Computed values

[ωB97M-V//ωB97X-D3(BJ)] gas-phase dissociative electron attachment e⁻ + GaMe3(py) → GaMe2(py)⁻ + CH3, py: pyridine (remark: not checked against measurements; a ground state's spin is unsure; spin-contaminated): 0 K thermochemical threshold energy = 2.70 eV
[HSE06 ΔSCF on r2SCAN+rVV10 geometries] clean AlN(10-10) slab, C atom (in C10H24N3W; bonded to 3 H and C; one of 6 alike) of reacted W(NtBu)2(NMe2)2 (split into C10H24N3W (on Al and N) and C2H6N (on Al)), 0.59 nm⁻² coverage (remark: its lab check passed, but had no case like this; other products may be lower): C 1s BE (vs. E_vac of the adsorbate-free surface, one-point calibration to experiment) = 289.99 eV
[RPBE//rev-vdW-DF2] the reaction AlH(CH3)2* → AlH(CH3)* + CH3* on Al/Sc-terminated Al3Sc(111) precovered with 8.6 Br per nm², 1.16 nm² cell (remark: no saddle, and the path may rise further): top of the proposed energy profile, with the gas-phase reactant as the zero of energy = 1.87 eV
[HSE06+D3(BJ)//r2SCAN+rVV10] magnesium cluster (n = 6) on a bare monoclinic-phase HfO2(-111) substrate, lowest-energy isomer identified, without surface reaction (remark: the same calculation in r2SCAN+rVV10 missed its lab check; a larger cell may hold a lower, longer shape; rests on an intact structure that is metastable against reacting with the surface): energy gain per atom on clustering of isolated adatoms (positive if clustering is favourable) = 0.29 eV
[r2SCAN+rVV10] non-crystalline Zr2Al2O7, reaction Zr-O + NH3 → Zr-NH2 + H-O of one molecule with one Zr-O bond, one reaction site selected for a low transition state, bond length 2.17 Å, 7 O on the attacked Zr, 1 Al and 2 Zr on the leaving O, angles to that bond at O of 99° and 138° (remark: this method missed its lab check on reaction energies; a learned potential made the glass; other bonds change too; the search is unsure in glasses with a metal; the attacked bond doesn't fully break): ΔG_rxn (25 °C, each gas at 1 bar) = 1.25 eV, ΔG_rxn (400 °C, each gas at 1 bar) = 1.90 eV, ΔG_rxn (900 °C, each gas at 1 bar) = 2.71 eV
[HSE06 ΔSCF on HSE06+D3(BJ) geometries] a-HfO2 on monolayer WS2, O atom (bonded to 2 Hf at 1.92 to 1.98 Å with an angle of 116°; 2.4 Å from the defect's centre; 1.2 Å into the amorphous HfO2 from the interface) at an O vacancy (charge +1; spin moment 1 μB; 3.2 Å into the amorphous HfO2 from the interface) in a stack (remark: atoms' shifts narrowly missed their lab check; one small model of the interface; the mean of any spin-split line): O 1s chemical shift relative to the same atom in the absence of the defect = 0.59 eV
[r2SCAN + one-dimensional multiphonon theory with HSE06 coupling] alpha-quartz SiO2 (P3221, no. 154), Ge(Si)–Na(i) center, μ_tot(q = +1) = 0 μB, μ_tot(q = 0) = 1 μB, q = +1 in a metastable atomic configuration (remark: one charge is never the lowest (negative U); one vibration describes it poorly; from an extrapolated curve; near or past the s-wave limit, so it only shows fast capture; such values missed their lab check badly, and real capture can be far faster): σn (direct multiphonon, 300 K, q = +1) = 1.2e-13 cm²
[HISS] 4H-SiC, Al(C) defect, at a cubic (k) C lattice site, total spin moment 0 μB in the +5 charge state and 1 μB in the +4 charge state (remark: it has rearranged away from the named sites; an unsure charge correction; this method missed its lab check): trap level Et − Ev (4+/5+) = 0.27 eV, trap depth Ec − Et (4+/5+) = 3.41 eV
[r2SCAN+rVV10] fluorinated α-Al2O3(0001), θ(F) = 15.3 nm⁻², ligand transfer F* + TaCl5 → Cl* + TaFCl4, which hands Cl to a top Al atom (originally bonded to 3 O and 3 F), periodic surface cell, 1.37 nm² in area: ZPE(TS) − ZPE(adsorbed state) = 0.00 eV, zero-point correction to the apparent activation barrier, measured from the separated reactants = 0.01 eV, ZPE correction to E_ads before reaction = 0.01 eV
[RPBE//rev-vdW-DF2] reaction Al(CH3)2* + Ti(CH3)Cl3* → Al(CH3)2Cl* + Ti(CH3)Cl2* on the Al-terminated Al3Ti(110) surface (remark: this method puts whole depositions too far uphill; an adsorbate has partly split): ΔE_rxn (species adsorbed separately) = 0.39 eV
[harmonic transition-state theory on optB88-vdW//rev-vdW-DF2] dissociation of adsorbed SiH(CH3)3 into adsorbed Si(CH3)3 and H on CH3-precovered Ru(0001) (5.9 CH3 per nm²), slab area 1.02 × 10⁻¹⁴ cm² per cell (remark: the same calculation in rev-vdW-DF2 missed its lab check on clean surfaces' barriers; any barrier to entering the layer is left out; may be too fast, as any rise to the separated fragments isn't counted): log10 of the reactive sticking coefficient at 300 °C, neglecting site blocking by the layer = -1.5
[LAK on r2SCAN geometries] a-InGaO (In:Ga = 2:1), Ga atom (bonded to 5 O at 1.83 to 2.09 Å), sample 4, generated by quenching, no defect introduced (remark: such values missed their lab check; a learned potential made the glass): ⁷¹Ga quadrupolar coupling constant C_Q = 12.9 MHz
[LAK ΔSCF on r2SCAN geometries] reduced-density amorphous InGaZnO4 (ρ = 5.24 g cm⁻³), Zn atom (neighbours O at 1.84, 1.90, 2.04 and 2.16 Å; nearest metal In at 3.00 Å; 3.02 Å from the defect) at interstitial H (charge +1; as a hydroxyl; nearest metals Zn at 2.5 Å, In at 2.7 Å, Zn at 3.0 Å, Zn at 3.1 Å and Ga at 3.4 Å) (remark: not checked against measurements; a learned potential made the glass; includes a lasting rearrangement of the glass; without the cell's charged background, about 0.2 eV higher per unit of positive charge): Zn 2p core-level shift (CLS) from the mean Zn binding energy in the pristine film = -0.15 eV
[r2SCAN with semicore states] a-GaZnO (Ga:Zn = 1:5), O atom (bonded to 1 Ga and 2 Zn at 1.81 to 1.99 Å), sample 3, generated by quenching, no defect introduced (remark: such values missed their lab check; a learned potential made the glass): ¹⁷O quadrupole coupling constant (C_Q) = -4.17 MHz
[LAK on r2SCAN geometries] 1.4×10²¹ cm⁻³ C-doped GaAlAs2 (P-4m2 host, Al-site dopant fraction 12.5%), ordered alloy, periodic dopants in charge state q = 0, undoped lattice parameters from r2SCAN, w/o SOC (remark: not checked against measurements): calculated dopant-induced band-gap change ΔEg between host-derived band edges = -0.124 eV
[HSE06 on r2SCAN+rVV10 geometries] vacuum-separated ZrO2 (112) slab containing 8 cation planes and constructed from the tetragonal structure (space group P42/nmc), orientation given for a 3.6 × 3.6 × 5.2 Å bulk cell, each surface with 1 NH in place of 1 O per 37 Å² (remark: not checked against measurements; sensitive to the arrangement of H; the k-mesh can miss a band edge): electron affinity from the bulk CBM, averaged over both surfaces = 1.46 eV
[r2SCAN+rVV10] clean β-Si3N4(0001) surface, etch step *Si + *NH2 + HBr(g) → *Si-Br + NH3(g) (HBr turning NH2 into NH3; once the site has reacted with 2 HBr), simulation box with 1.50 nm² in-plane area (remark: the surface is metastable, as it has a lower form): vacuum-aligned HOMO level of the starting slab = -6.04 eV, energy of the lowest unoccupied state of the initial slab, referenced to vacuum = -3.45 eV, change in outward dipole moment per cell from the initial surface to the transition state = 0.25 e Å, Hirshfeld charge on the reacting N atom at the transition state = -0.28 e
[r2SCAN+rVV10//rev-vdW-DF2] decomposition of Si3H8* to SiH3SiH2* + SiH3* on t-MoSi2(112) with Si termination and a precoverage of 5.6 I/nm², slab area 1.24 × 10⁻¹⁴ cm² per cell (remark: not checked against measurements; the surface itself rearranges; the layer rearranges into a higher form than its reference, and a lower one may exist; the search may have missed a lower arrangement of the layer): ΔE_rxn (species adsorbed separately) = -0.13 eV
[r2SCAN with HSE06 band edges] MgZn7Se8 (F-43m), H on Se's site, an ordered alloy, on the 16e site with 3 Zn + 1 Mg neighbours at a mean 2.47 Å, with the pure elements as reservoirs (remark: not checked against measurements): energy of defect formation with the Fermi level at the gap centre = 2.83 eV, favored charge state for the Fermi level at the gap center = 1 e
[r2SCAN] CuAu-I ordered In0.5Ga0.5As, Rh(Ga) defect, spin-polarized, total moment 1 μB at charge state +1 and 2 μB at charge state 0 (remark: the spin is unsure; such energies were too low in their lab check): E_opt (vertical), electron photoionization to the conduction band from charge 0 = 0.20 eV, vertical emission energy for radiative hole capture at charge state 0 = 0.10 eV
[r2SCAN+rVV10] antipolar orthorhombic (Pbca) HfO2 doped with 6.25 cat.% La, charge-compensated by oxygen vacancies on 1.56% of the O sites, in-plane cell vectors of the polar phase's (001) plane scaled by +2% biaxial strain, own orientation of lowest energy, one special quasi-random Hf30La2O63 cell (remark: not checked against measurements): energy above the polar Pca2_1 film = -20.9 meV per formula unit
[HISS] O3≡Si• dangling bond near the SiO2/Si0.75Ge0.25(001) interface, with the Si0.75Ge0.25 pseudomorphically strained to Si, 3.6 Å into the amorphous SiO2 from interface 2, total charge 0, reaction: Si-H + NH3 → Si-NH2 + H2 (remark: one path at one site in one model; an end point may not be fully relaxed; the reactants have a lower arrangement; not checked against measurements): IS energy vs. isolated neutral passivated site + NH3(g) = 0.15 eV
[r2SCAN+rVV10] H/Si(100)-(2×1) with one H at each end of every dimer, reaction Si-H* + Al(NMe2)3 → Si-Al(NMe2)2* + HNMe2 (ligand exchange on a hydrogen-ended surface), simulation box cross-sectional area: 1.18 nm2 (remark: not checked against measurements): binding energy of the reactant to the surface (negative if bound) = -0.65 eV, energy of the separated products relative to the separated reactants = 0.02 eV, E(adsorbed products before desorption) − E(separated reactants) = -1.42 eV, ΔE_des (gaseous product) = 1.44 eV
[ωB97M-V without VV10//ωB97X-D3(BJ)] gaseous SbMe2(tBu), name: (tert-butyl)dimethylantimony: dipole moment = 0.70 D
[r2SCAN ΔSCF on HSE06 geometries] HfO2/SiO2 on Si0.5Ge0.5(001) pseudomorphically strained to Si, O atom (bonded to 2 Si at 1.60 Å with an angle of 157°; 3.0 Å into the amorphous SiO2 from the SiO2/HfO2 interface nearest the channel's upper face) in a stack (remark: atoms' shifts narrowly missed their lab check; one small model of the interface; the alloy is an ordered stand-in): O 1s photoelectron peak shift in binding energy, zeroed at the mean line within the amorphous SiO2 film on the channel's upper side = -0.07 eV
[PBE0-D3(BJ)/SMD//B3LYP-D4] H3PO4 attack on a TaO(OH)2-OTaO(OH)2 cluster representing Ta2O5 with Ta–O bond rupture in aqueous medium, 4 added explicit waters, c(etchant) = 1 mol/L, via initial addition of the new group to the metal (remark: this method missed its lab check; includes the metal's uptake of water; the metal may hold too few waters; forms with a further bridge, which can be much lower, were left out): ΔG(separated reactants → Int3, 25 °C) with the bond unbroken and a new metal-bound group other than H₂O = -82.0 kJ/mol, G(TS4) − G(separated reactants) for Ta-O cleavage at 25 °C = -48.5 kJ/mol, relative Gibbs energy of the post-reaction complex (25 °C, separated reactants as zero) = -68.8 kJ/mol
[r2SCAN with HSE06 band edges] rhombohedral BaTiO3, Pd(Ti) defect (remark: a charge may not be stable; such peaks were too low in GaN): emission peak energy for radiative hole capture in charge state -1 = 1.24 eV
[harmonic transition-state theory on RPBE//rev-vdW-DF2] cyclo[CCCHCHCH]_ad → CCHCHCHC_ad on the (100) surface of Ir: log10(k1/s⁻¹), forward step, T = 200 °C = 6.9, log10(k1/s⁻¹), forward step, T = 300 °C = 8.2, log10(k1/s⁻¹), forward step, T = 400 °C = 9.1, 300 °C reverse rate constant, log10(k/s⁻¹) = 5.5
[HSE06-D3(BJ)//r2SCAN+rVV10 with a ωB97M-V cluster correction] Ge(111), with one H on each top Ge atom, etch step (*Ge)SiCl3 + Cl(g) → *Ge• + SiCl4(g) (Cl• breaking the last Si-Ge back bond, from the Si side), 1.25 nm² cell (remark: not checked against measurements; its electronic state is in doubt; the gas has taken charge in one state, which semilocal DFT tends to put too low; without the halogen atom's spin-orbit coupling): adsorption energy E_ads prior to reaction, with negative values for exothermic adsorption = -0.22 eV
[LAK on r2SCAN geometries] a-InGaO (In:Ga = 1:5), Ga atom (bonded to 5 O; 2.41 Å from the defect) at an O vacancy with two H 4.0 and 5.8 Å away (charge +2; as one H on metal and a hydroxyl; the missing O was bonded to 3 Ga; the metals nearest to the vacant site are Ga at 2.1 Å, Ga at 2.2 Å, Ga at 2.6 Å, Ga at 2.8 Å and Ga at 3.0 Å) (remark: such values missed their lab check; a learned potential made the glass; includes a lasting rearrangement of the glass): ⁷¹Ga quadrupolar coupling constant C_Q = -16.3 MHz
[HSE06] wurtzite GaN with Cr on 16.7% of the cation sites, stress-free, one quasi-random Ga40Cr8N48 cell (remark: the same calculation in r2SCAN+rVV10 missed its lab check; the cell is held, and may deform if free): ε∞,⊥ = 6.04, high-frequency dielectric constant parallel to the c axis = 6.02
[r2SCAN] VAl3 (I4/mmm, no. 139), D0₂₂, ideal shear in the (001)[110] system, relaxed (other stresses zero) (remark: run without spin, though a magnetic state lies lower at the highest stress; past the first instability in r2SCAN): minimum V–Al distance at maximum stress among atoms that are neighbors in the unstrained crystal = 2.64 angstrom, largest separation of initially neighbouring vanadium and aluminum atoms at the highest stress reached = 3.15 angstrom, shortest Al–Al bond length at peak stress among bonds present in the unstrained crystal = 2.55 angstrom, maximum Al-Al distance at maximum stress among pairs that are neighbors at zero strain = 3.10 angstrom